Calculated properties

gas-phase dissociative electron attachment e⁻ + Mg(NH2)(NEt2) → Mg(NEt2) + NH2⁻ by B2GP-PLYP-D3(BJ)//ωB97X-D3(BJ) (remark: not checked against measurements) -> 0 K thermochemical threshold energy 2.95 eV
gas-phase dissociative electron attachment e⁻ + SeH(OiPr) → SeH + OiPr⁻ by B2GP-PLYP-D3(BJ)//ωB97X-D3(BJ) (remark: not checked against measurements) -> 0 K thermochemical threshold energy 0.43 eV